Calculated properties

| compound | symmetry | case | method | result |
|---|---|---|---|---|
| orthorhombic Ru₃Ni | Pmmm | - | PET-OMat-S (machine-learned potential) | volume 13.1 Å³/atom |
| rhombohedral ordered Cd₀.₅Zn₀.₅S | R3m | - | PBEsol | lowest optical phonon at the zone centre (negative if imaginary) 35.01 cm⁻¹ |
| tetragonal Sr₂PtTeO₆ | I4/m | ε_biax = -1.5% in the (100) plane | PBE | lattice constant c 8.245 Å; density 7.201 g/cm³; mean distance to the nearest neighbour 2.170 Å; shortest distance from Pt to its first shell of neighbours 2.059 Å; longest distance from Pt to its first shell of neighbours 2.070 Å; strain normal to the (100) plane 1.662 % |
| tetragonal GeSc₂Te₄ | I4̄m2 | - | PBE | formation energy -0.82 eV/atom |